Q: What does DFT (PBEsol) give for the (131) surface of MgZr4N6 (C2/m)?
A: The VBM depth below vacuum is 4.2 eV.

Q: What does r2SCAN+rVV10 give for BiScS3 (P21/m)?
A: The net spin moment is 0.0 μB/atom.

Q: What does DFT (r2SCAN) give for Mg2SnGeN4 (Pmn21) (remark: without LO-TO splitting)?
A: The highest-frequency Γ mode without LO–TO splitting is 729 cm^-1.

Task: estimate the r2SCAN+rVV10 result for CuPS (P61).
Answer: G-modulus 45 GPa and Young's modulus 116 GPa

Task: estimate the DFT (PBEsol) result for Hf4Ru7As6 (Im-3m).
Answer: net spin moment 0.0 μB/atom

Q: What does HSEsol give for BaPb4O5 (P4/n)?
A: The calculated minimum direct energy gap is 2.75 eV, the calculated band gap including spin-orbit coupling is 2.70 eV, the D_calc is 8.13 g cm⁻³ and the ΔE vs. competing phases is 54 meV atom⁻¹.

Task: estimate the Boltzmann equation in PET-MAD, on a structure that the potential relaxed and DFT didn't result for MgZn3N2I2 (Pbca) (temperature: 300).
Answer: coherence fraction κC/κL at 300 K (MLIP, BTE) 40.83 %, fractional four-phonon scattering rate Γ4/Γ_tot of heat-carrying phonons at 300 K from the Boltzmann transport equation (BTE) using an ML interatomic potential 18.3 %, mean free path above which phonons carry half of the heat at 300 K (Boltzmann transport, machine-learned potential) 2.7 nm, κ_lat (a axis, 300 K, MLIP-BTE) 1.27 W/m·K, bb component of the lattice thermal conductivity tensor at 300 K (BTE with MLIP force constants) 0.86 W/m·K and κL along c at 300 K (MLIP-BTE) 0.67 W/m·K

Task: estimate the r2SCAN+rVV10 result for LaIr2CdBi2 (P-4m2).
Answer: formation energy per atom -0.3 eV atom⁻¹

Q: What does hybrid DFT (HSE06) give for CsInWO4BrCl (C2/m)?
A: The average volume per atom is 24 Å³ per atom.

Q: What does DFT (r2SCAN) give for GaAlS3 (Cc)?
A: The D_calc is 2.92 g cm⁻³, the ΔE vs. competing phases is 10 meV atom⁻¹ and the E_coh is 4.08 eV atom⁻¹.

Task: estimate the DFT (r2SCAN) result for the (10-10) surface of HfAl4C4 (P63mc).
Answer: specific surface energy 1.8 J/m2

Task: estimate the hybrid DFT (HSE06) result for Hf5Zr7N16 (Amm2).
Answer: net spin moment 0.0 μB/atom

Task: estimate the DFT (r2SCAN) result for Mn2Ni8Ga3Al2Si (R3m) (remark: the magnetic order is undecided).
Answer: net spin moment 0.0 μB/atom

Task: estimate the Meep, on r2SCAN+rVV10 with the gap of HSE06 result for LiY6Al3Se14 (P3).
Answer: metalens zone efficiency at 532 nm 78 %

Q: What does r2SCAN+U give for W2O3(PO4)2 (R-3m)?
A: The calculated E_gap is 1.5 eV.

Task: estimate the r2SCAN+U result for Cu3Ti2Nb2O12 (Pn-3).
Answer: net spin moment 0.0 μB/atom

Task: estimate the r2SCAN+U, with HSE06's ε∞ result for TlFeF4 (P21/m).
Answer: static εr 13

Q: What does DFT (r2SCAN) give for the (221) surface of Hf2TaAl (Cmcm)?
A: The specific surface energy is 2.0 J/m2.

Task: estimate the DFT (PBEsol) result for AlN (temperature: 300, grain: 20).
Answer: maximum directional κ_lat at T = 300 K from the phonon BTE with PBEsol force constants 325.29 W/m·K, directionally averaged isotopically pure lattice thermal conductivity κ_lat at 300 K from the Boltzmann transport equation with the PBEsol functional 313.23 W/m·K, proportion of heat-carrying phonon scattering caused by 4-phonon interactions at 300 K (Peierls-Boltzmann equation, DFT-PBEsol) 2.6 %, MFP above which phonons contribute half of κL at 300 K from the Boltzmann transport equation with PBEsol 262.4 nm, phonon thermal conductivity in the a direction at 300 K from the BTE with PBEsol force constants 325.29 W/m·K and κL along b at 300 K (BTE, PBEsol) 325.29 W/m·K
In experiments on it, the thermal conductivity is 180 W/(m K) (substrate ceramic).

Q: What does DFT (r2SCAN) give for RbH (P63/mmc)?
A: The bulk modulus B is 12 GPa.
Measurements on RbH (6-coordinated) find a bulk modulus of 10 GPa.

Task: estimate the DFT (r2SCAN) result for Sm6ReO12 (P21/c) (remark: 4f levels left out).
Answer: calculated E_gap 0.9 eV

Task: estimate the Boltzmann equation in the hybrid HSE06+D3 result for RbAgCdTe2 (Pnma) (temperature: 300).
Answer: average κL at 300 K (HSE06, BTE) 0.67 W/m·K, smallest principal value of the HSE06 BTE lattice thermal conductivity tensor at 300 K 0.58 W/m·K, lattice thermal conductivity anisotropy ratio κ_max/κ_min at 300 K (BTE, HSE06) 1.31, HSE06-BTE average phonon linewidth normalized by frequency at 300 K 4.91 % and relative coherence contribution to the lattice thermal conductivity at 300 K (BTE, HSE06) 18.92 %

Task: estimate the r2SCAN+rVV10 result for YIrTe (F-43m).
Answer: average volume per atom 23 Å³ per atom

Task: estimate the DFT (r2SCAN) result for Pb3LaTiNb3O14 (P1).
Answer: D_calc 7.13 g cm⁻³, ΔE vs. competing phases 56 meV atom⁻¹ and E_coh 6.11 eV atom⁻¹